Calculated properties

formula  space group  system  functional  remark  result
3C-SiC  F-43m  Co on Si's site, charge +1  PBEsol (partly with r²SCAN force constants) + T-matrix  not checked against measurements; the defect's scattering is probably a little low; a weak resonance can come from the cell's size; from a small supercell, whose images affect the defect strongly  resonant phonon-scattering frequency 6.3 THz
an isolated pair of neutral Cd and Hg atoms  -  lowest electronic state found, relative to the separate atoms  scalar-relativistic LDA  not checked against measurements  interaction energy (2.6 Å apart) -0.012 eV; interaction energy (2.8 Å apart) -0.183 eV; interaction energy (3 Å apart) -0.226 eV
monoclinic HfO₂  P2₁/c  gold replacing hafnium (Au_{Hf})  DD-RSH-CAM  -  highest stable charge 1 e; lowest stable charge -3 e
the reaction AlH2(CH3CH(CH3)O)* → AlH(CH3CH(CH3)O)* + H* on Al-terminated Al3Ti(110)  -  -  rev-vdW-DF2  this method puts whole depositions too far uphill  reaction energy (each species adsorbed separately) 0.03 eV
NiAl intermetallic  Pm3̄m  substrate-free layer, 0.72 nm thick, parallel to the (100) plane, 5 atomic layers, both faces Al-terminated, with 6.1 N atoms/nm² adsorbed in an ordered layer on the top face  r2SCAN  this method missed its lab check on elements' work functions  work function (mean of the top and bottom faces) 4.06 eV
a single Ru adatom on Nb(110)  -  -  RPBE  the same calculation in r2SCAN+rVV10 missed its lab check on metal adatoms  adsorption energy from the free atom (negative if bound) -5.822 eV
amorphous SiO₂/amorphous InGaZnO₄ heterostructure  -  In atom (bonded to 6 O at 2.11 to 2.26 Å; 2.5 Å from the defect's centre; 6.5 Å into the amorphous InGaZnO4 from the interface) at an O vacancy with added H (charge +3; 6.3 Å into the amorphous InGaZnO4 from the interface) in a stack  HSE06 ΔSCF  atoms' shifts narrowly missed their lab check; one small model of the interface; includes a wider rearrangement of the stack; atoms move off their sites; the passivant doesn't stay bonded at the defect  core-level In 3d binding-energy shift (relative to the same atom without the defect) 0.89 eV
gaseous Nb(SH)2⁻  -  quintet, anion of: bis(sulfanyl)niobium  ωB97X-D3(BJ)  a ground state's spin is unsure  Hirshfeld charge on the Nb atom -0.11 e; Hirshfeld charge on each sulfanyl ligand -0.45 e; Hirshfeld spin population on the Nb atom 3.72; Hirshfeld spin population on each sulfanyl ligand 0.14
monoclinic ZrO2  P21/c  Sn on Zr's site, in its lowest form at each charge  HSEsol  not checked against measurements  lowest principal value of the elastic dipole (positive if it expands the crystal) (charge -2, Fermi level at the valence band top) 14.5 eV; middle principal value of the elastic dipole (positive if it expands the crystal) (charge -2, Fermi level at the valence band top) 16.3 eV; highest principal value of the elastic dipole (positive if it expands the crystal) (charge -2, Fermi level at the valence band top) 25.4 eV
one H adatom on a bare (001)-oriented surface of the tetragonal W₂N polymorph with the β-Mo₂N crystal structure  -  -  rev-vdW-DF2  the surface is metastable, as it has a lower form  distance to the nearest W atom (at the easiest hop's saddle) 1.84 Å; height above the clean surface's outermost atom (at the easiest hop's saddle) 1.16 Å; Bader charge (at the easiest hop's saddle) -0.39 e; magnitude of its Hirshfeld spin moment (at the easiest hop's saddle) 0.00 μB
F adsorbed on clean Cu(111), coverage 13.7 nm⁻²  -  reaction 1/2 F2(g) → F(surface), 0.66 nm² cell  RPBE//r²SCAN+rVV10  r2SCAN+rVV10 missed its lab check; a rebuilt layer, which a real surface needn't reach  mean reaction energy (from zero up to this coverage) -2.28 eV; mean reaction energy (from 9.1 per nm² up to this coverage) -2.15 eV
amorphous SiO₂ with a surface OH concentration of 4.1 × 10¹⁴ cm⁻²  -  etch step (*O)3Si(OH) + H2O(g) + NH3(g) → (*O)2Si(OH)2 + *OH + NH3(g) (H2O breaking the Si-O back bond, with NH3 as the proton's relay), at the Si that starts bonded to O at 1.59, O at 1.62, O at 1.64 and O at 1.65 Å, whose 1.62 Å bond breaks, 1.45 nm² cell  HSE06-D3(BJ)//r²SCAN+rVV10 with a CCSD(T) cluster correction  r2SCAN+rVV10 missed its lab check on barriers; one patch of a glass that a learned potential made; one site of one small amorphous model; the saddle covers only part of the step; the surface is metastable, as it has a lower form  activation barrier (from the adsorbed state) 1.19 eV; transition-state energy (relative to the separated reactants) -0.28 eV; reverse barrier (from the adsorbed products) 0.19 eV